- Lu2Ni2In (Cmmm), with the a axis shorter than b: DFT (PBEsol) cell parameter a 3.8088 Å, cell length b 13.8355 Å, lattice constant c 3.5339 Å
- AlN in the flat-layer P6_3/mmc-type hexagonal structure (planarity imposed), with Sr on 4.17% and Zr on 4.17% of cation sites, stress-free, Al₄₄Sr₂Zr₂N₄₈ SQS supercell, one configuration: DFT-LDA (remark: not checked against measurements) a-axis lattice constant 3.333 Å, c 4.202 Å
- layered hexagonal (held flat) GaN with Li on 8.33% of the cation sites and Ti on 16.7% of the cation sites, stress-free, one quasi-random Ga36Ti8Li4N48 cell: r2SCAN meta-GGA (remark: not checked against measurements) a-axis lattice constant 3.351 Å, c 4.557 Å
- GaN in the NaCl (B1) structure containing 4.17% strontium and 4.17% titanium on the metal sites, stress-free, Ga₄₄Sr₂Ti₂N₄₈ SQS supercell, one configuration: r2SCAN+rVV10 (remark: not checked against measurements) a-axis lattice constant 4.267 Å
- calcium-doped Hf₀.₇₅Zr₀.₂₅O₂ in the polar Pca2_1 phase, Ca on 3.12% of cation sites with compensating V_O on 1.56% of O sites, stress-free, Hf₂₃Zr₈CaO₆₃ SQS supercell, one configuration: r2SCAN+rVV10 (remark: not checked against measurements) a-axis lattice constant 5.244 Å, b-axis lattice constant 5.033 Å, c 5.073 Å
- orthorhombic Pca21 HfO₂ in which La takes 12.5% of the metal sites by filling one adjacent metal plane after another normal to the a axis and 3.12% of the O atoms are removed to balance the charge, no external stress, supercell composition Hf₂₈La₄O₆₂: DFT-LDA (remark: not checked against measurements) a-axis lattice constant 5.227 Å, b-axis lattice constant 5.066 Å, c 5.066 Å
- perovskite BaTiO₃/BaZrO₃ (110) superlattice, 1/1 cation-plane stacking, stress-free, P4mm, pseudocubic a ≤ b: r2SCAN+rVV10 (remark: not checked against measurements) a-axis lattice constant 4.066 Å, b-axis length 4.066 Å, lattice constant c 4.181 Å, volume per f.u. 69.13 Å^3, ⟨B–X–B⟩ angle (B = octahedral cation, X = bridging anion) 175.4 °
- VAl₃ (I4/mmm), tetragonal D0_22-ordered, space group I4/mmm (No. 139): RPBE cell parameter a 3.794 Å, lattice constant c 8.362 Å
- lanthanum-doped rocksalt Zn₀.₆₇Mg₀.₃₃O, dopant site fraction 12.5%, compensating cation-vacancy site fraction 6.25%, stress-free, Zn₂₃Mg₁₆La₆O₄₈ SQS supercell, one configuration: DFT-LDA (remark: not checked against measurements) a-axis lattice constant 4.364 Å
- the 180° domain wall on (010) in polar orthorhombic (Pca21) Hf0.806Ti0.194O2, with the tetragonal pattern kept and the polar layers in register, one random arrangement of 216 sites: r2SCAN+rVV10 unit-cell parameter a in the single-domain state 5.215 Å, lattice constant b (of a single domain) 4.957 Å, single-domain lattice constant c 5.002 Å
- GaN in the flat-layer P6_3/mmc-type hexagonal structure (planarity imposed), with Mg on 16.7% and Zr on 16.7% of cation sites, pinned to the wurtzite polymorph's (0001) surface mesh, biaxial in-plane strain of +2%, cation disorder from a single Ga₃₂Mg₈Zr₈N₄₈ SQS: DFT-LDA (remark: not checked against measurements) a-axis lattice constant 3.326 Å, c 4.699 Å
- AlN in the NaCl (B1) structure containing 4.17% beryllium and 4.17% zirconium on the metal sites, stress-free, Al₄₄Be₂Zr₂N₄₈ SQS supercell, one configuration: r2SCAN+rVV10 (remark: not checked against measurements) a-axis lattice constant 4.068 Å
- barium-doped HfO₂ in the polar Pca2_1 phase, Ba on 6.25% of cation sites with compensating V_O on 3.12% of O sites, (111) film, in-plane biaxial strain +2%, a single quasi-random Hf₃₀Ba₂O₆₂ configuration: DFT (PBEsol) (remark: not checked against measurements) a-axis lattice constant 5.268 Å, b-axis lattice constant 5.064 Å, c 5.141 Å
- europium-doped ZrO₂ in the polar Pca2_1 phase, Eu on 12.5% of cation sites with compensating V_O on 3.12% of O sites, stress-free, Zr₂₈Eu₄O₆₂ SQS supercell, one configuration: r2SCAN+rVV10 (remark: not checked against measurements; a more distorted form of the stress-free polar phase is lower) a-axis lattice constant 5.297 Å, b-axis lattice constant 5.113 Å, c 5.172 Å
- layered hexagonal (held flat) GaN with In on 16.7% of the cation sites, clamped to the wurtzite phase's (0001) plane at +1% biaxial strain, one quasi-random Ga40In8N48 cell: r2SCAN meta-GGA (remark: not checked against measurements) a-axis lattice constant 3.276 Å, c 5.119 Å
- AlN in the NaCl (B1) structure containing 12.5% calcium and 12.5% tin on the metal sites, stress-free, Al₃₆Ca₆Sn₆N₄₈ SQS supercell, one configuration: DFT (PBEsol) (remark: not checked against measurements) a-axis lattice constant 4.241 Å
- GaN in the flat-layer P6_3/mmc-type hexagonal structure (planarity imposed), with Mg on 8.33% and Hf on 8.33% of cation sites, pinned to the wurtzite polymorph's (0001) surface mesh, biaxial in-plane strain of 0%, cation disorder from a single Ga₄₀Mg₄Hf₄N₄₈ SQS: DFT-LDA (remark: not checked against measurements) a-axis lattice constant 3.203 Å, c 4.913 Å
- HfO₂:(Ca,Ta) in the polar Pca2₁ phase, on 6.25% and 12.5% of cation sites respectively, stress-free, Hf₂₆Ta₄Ca₂O₆₄ SQS supercell, one configuration: DFT-LDA (remark: not checked against measurements) a-axis lattice constant 5.186 Å, b-axis lattice constant 4.975 Å, c 5.005 Å
- BaZrO₃ (perovskite, 8 f.u.) with Y-for-Ba substitution (×2) and Ba vacancy (×1), most favourable arrangement found, vanishing stress tensor, Pmm2, pseudocubic setting with a ≤ b ≤ c: DFT-LDA (remark: not checked against measurements) a-axis lattice constant 4.077 Å, b-axis length 4.081 Å, lattice constant c 4.098 Å, volume per f.u. 68.17 Å^3, ⟨B–X–B⟩ angle (B = octahedral cation, X = bridging anion) 158.8 °
- silicon- and carbon-doped cubic rocksalt AlN (2.08% of cation sites and 2.08% of anion sites, respectively), stress-free, Al₄₇SiCN₄₇ SQS supercell, one configuration: DFT (PBEsol) (remark: not checked against measurements) a-axis lattice constant 4.046 Å
- polar orthorhombic (Pca21) HfO₂ with Y on 6.25% of the cation sites and H on 3.12% of the anion sites, stress-free, Hf₃₀Y₂O₆₂H₂ SQS supercell, one configuration: DFT (PBEsol) (remark: not checked against measurements) a-axis lattice constant 5.236 Å, b-axis lattice constant 5.031 Å, c 5.062 Å
- HfO₂:(Mg,Mo) in the polar Pca2₁ phase, on 6.25% and 6.25% of cation sites respectively, stress-free, Hf₂₈Mg₂Mo₂O₆₄ SQS supercell, one configuration: r2SCAN+rVV10 (remark: not checked against measurements) a-axis lattice constant 5.225 Å, b-axis lattice constant 4.995 Å, c 5.032 Å
- ZnO with 8.33% cation-site Be doping in the layered-hexagonal (h-BN-type) phase, layers held planar, pinned to the wurtzite polymorph's (0001) surface mesh, biaxial in-plane strain of -2%, cation disorder from a single Zn₄₄Be₄O₄₈ SQS: DFT (PBEsol) (remark: not checked against measurements) a-axis lattice constant 3.118 Å, c 5.440 Å
- layered hexagonal (held flat) GaN with Zn on 16.7% of the cation sites and Ti on 16.7% of the cation sites, clamped to the wurtzite phase's (0001) plane at +2% biaxial strain, one quasi-random Ga32Zn8Ti8N48 cell: r2SCAN+rVV10 (remark: not checked against measurements) a-axis lattice constant 3.274 Å, c 4.753 Å